Calculated properties

amorphous InGaZnO4 with 6.9 OH per nm², reaction O-H* + RuO4 → O-RuO3(OH)*, 1.16 nm² cell by rev-vdW-DF2//r²SCAN+rVV10 (remark: not checked against measurements; one patch of a glass that a learned potential made; the slab has a lower form) => reaction energy (from the separated reactants to the adsorbed products) 0.15 eV